Calculated properties

| crystal | symmetry | functional | energy of formation [eV/atom] |
|---|---|---|---|
| CaZr3C2N2 | R-3m | r2SCAN | -1.4 |
| NiPt2Sn6 | P4bm | r2SCAN | -0.3 |
| ZnTa2O6 | P42/mnm | HSE06 | -2.6 |
| ordered Ba3.5Sr0.5Pb3TiO12 | R3 | HSE06 | -2.0 |
| TiNi5Pt5ZnAl8 | I-4 | r2SCAN | -0.8 |
| ordered LiW0.5Mo0.5Al2 | P4/mmm | r2SCAN | 0.0 |
| LiPrMo2O8 | P2/c | r2SCANh | -2.5 |
| Li7GaNb8O16 | P-3m1 | r2SCAN | -2.5 |
| TiZn16Sn7Si8As32 | P-4 | r2SCANh | -0.3 |
| Be12GeSi8B3C9N3 | P63cm | r2SCAN | -0.3 |
| Zr6In2C | Fm-3m | r2SCAN | -0.4 |
| Na3La(O2)3 | P1 | r2SCAN | -1.6 |